Calculated properties

We ran r2SCAN+rVV10 on polar orthorhombic (Pca21) HfO₂ with Sr on 3.12% of the cation sites and compensating vacancies on 1.56% of the O sites (εxx = εyy = +2% referred to the polar phase's (111) plane, this phase's own lowest-energy orientation, one SQS realization, Hf₃₁SrO₆₃) and found that its average volume per cation is 34.13 Å³ and its mean in-plane stress (tensile positive) is 6.6 GPa.
We ran r2SCAN+rVV10 on polar orthorhombic (Pca21) Hf0.5Zr0.5O2 with Tm on 18.8% of the cation sites and compensating vacancies on 4.69% of the O sites (stress-free, one quasi-random Hf13Zr13Tm6O61 cell) (remark: the polar phase is strongly distorted) and found that its average volume per cation is 34.21 Å³ and its ⟨δ_polar⟩ of the anions from fluorite sites is 0.188 Å.
We ran r2SCAN+rVV10 on (Mg, Hf)-codoped w-AlN with Mg on 25% and Hf on 25% of cation sites (stress-free, one Al₂₄Mg₁₂Hf₁₂N₄₈ SQS, homogeneous ferroelectric reversal along the path through the layered-hexagonal nonpolar reference) and found that its volume per cation at the transition state is 22.95 Å³, its c/a ratio at the saddle point is 1.297 and its calculated VBM–CBM gap (at the transition state) is 1.61 eV.
We ran r2SCAN+rVV10 on ZB Al₀.₇₅Sc₀.₂₅N containing germanium dopants on 6.25% of cation sites and compensating cation vacancies at a site fraction of 2.08% (fully relaxed, single Al₃₂Sc₁₂Ge₃N₄₈ SQS) and found that its average volume per cation is 22.78 Å³.
We ran r2SCAN+rVV10 on monoclinic HfO₂ (P21/c) with uncompensated O vacancies on 3.12% of O sites (in its most stable orientation for a coherent match to the (001) plane of the polar polymorph under -2% biaxial strain, Hf₃₂O₆₂ supercell) and found that its average volume per cation is 33.16 Å³ and its mean in-plane stress (tensile positive) is -9.7 GPa.
We ran r2SCAN+rVV10 on polar orthorhombic (Pca21) HfO₂ with Dy on 12.5% of the cation sites and compensating vacancies on 3.12% of the O sites (zero stress, single Hf₂₈Dy₄O₆₂ SQS, homogeneous polarization switching via Pbcm, O ions crossing the cation planes) (remark: 4f levels left out) and found that its volume per cation at the transition state is 33.39 Å³ and its calculated VBM–CBM gap (at the transition state) is 3.79 eV.
We ran r2SCAN+rVV10 on wurtzite AlN with Be on 25% of the cation sites and Ge on 25% of the cation sites (stress-free, one quasi-random Al24Be12Ge12N48 cell) and found that its average volume per cation is 19.72 Å³, its lattice parameter ratio c/a is 1.616 and its mean wurtzite internal parameter u is 0.3784.
When rock salt GaN with Mg on 12.5% of the cation sites and Hf on 12.5% of the cation sites (stress-free, one quasi-random Ga36Mg6Hf6N48 cell) is calculated with r2SCAN+rVV10, the average volume per cation is 19.60 Å³.
We ran r2SCAN+rVV10 on HfO₂ (Pbcn, SG 60) (in-plane lattice fixed to the polar phase's (001) plane at -3% biaxial strain, most stable orientation of this phase) and found that its average volume per cation is 35.77 Å³ and its mean in-plane stress (tensile positive) is -6.3 GPa.
When wurtzite ZnO with Li on 16.7% of the cation sites and In on 16.7% of the cation sites (stress-free, one quasi-random Zn32Li8In8O48 cell) is calculated with r2SCAN+rVV10, the average volume per cation is 23.95 Å³, the lattice parameter ratio c/a is 1.560 and the mean wurtzite internal parameter u is 0.3900.
We ran r2SCAN+rVV10 on La-substituted wurtzite Al₀.₆₇Sc₀.₃₃N (12.5% cation-site substitution) (cell relaxed to zero stress, single Al₂₆Sc₁₆La₆N₄₈ SQS, lowest-energy polarization inversion path found with no imposed uniformity, 48 f.u.) and found that its volume per cation at the transition state is 25.74 Å³, its c/a ratio at the saddle point is 1.538 and its calculated VBM–CBM gap (at the transition state) is 2.67 eV.
We ran r2SCAN+rVV10 on polar orthorhombic ZrO₂ whose cation sites are 3.12% Al and 3.12% Y, with 1.56% of the O sites vacant to compensate (fully relaxed, single Zr₃₀AlYO₆₃ SQS) and found that its average volume per cation is 34.09 Å³ and its ⟨δ_polar⟩ of the anions from fluorite sites is 0.250 Å.
We ran r2SCAN+rVV10 on antipolar orthorhombic Hf₀.₅Zr₀.₅O₂ (Pbca) with 6.25 cat.% La, 3.12 cat.% Si and charge-compensating oxygen vacancies (1.56% of O sites) (fully relaxed, single Zr₁₅Hf₁₄La₂SiO₆₃ SQS) and found that its average volume per cation is 33.78 Å³.
We ran r2SCAN+rVV10 on polar orthorhombic Hf₀.₅Zr₀.₅O₂ (space group Pca2₁) (film orientation (011), +1% biaxial strain, Hf₁₆Zr₁₆O₆₄ simulation cell, one quasi-random structure) and found that its average volume per cation is 33.90 Å³, its ⟨δ_polar⟩ of the anions from fluorite sites is 0.280 Å and its mean in-plane stress (tensile positive) is 3.7 GPa.
When antipolar orthorhombic (Pbca) HfO2 with Al on 6.25% of the cation sites and compensating vacancies on 1.56% of the O sites (clamped to the polar phase's (001) plane at -2% biaxial strain, in its own lowest orientation, one quasi-random Hf30Al2O63 cell) is calculated with r2SCAN+rVV10, the average volume per cation is 32.54 Å³ and the mean in-plane stress (tensile positive) is 0.9 GPa.
When Si-alloyed polar Pca2₁ HfO₂ with Si on 6.25% of cation sites ((111) layer under equibiaxial strain of -1%, one Hf₃₀Si₂O₆₄ special quasi-random cell, domain-wall-free switching through Pbcm with oxygen displaced across the cation layers) is calculated with r2SCAN+rVV10, the volume per cation at the transition state is 32.12 Å³ and the calculated VBM–CBM gap (at the transition state) is 4.68 eV.